r2SCAN on HSE06 geometries run on beta-Ga2O3 (C2/m), Li on Ga's site next to interstitial H, charge 0, spin 1/2, on the Ga site with 4 O at a mean 1.84 Å, about C1 symmetry, nucleus: Li with 4 O at 1.79 to 2.01 Å, part of the defect, 1.9 Å from the atom with the most spin (remark: the sign means little, as η is near 1) finished: ⁷Li quadrupolar coupling constant C_Q = 0.20 MHz
PBEsol on HSE06 geometries run on gallium nitride, (Li_{Ga} + Fe_{Ga}) complex, charge 0, spin 5/2, about C1 symmetry, nucleus: Li with 4 N at 1.93 to 2.30 Å, part of the defect, 3.17 Å from the atom with the most spin (remark: the ground state is unsure; may be spin-contaminated; not a gapped ground state in this method; the sign means little, as η is near 1) finished: ⁷Li quadrupolar coupling constant C_Q = 0.23 MHz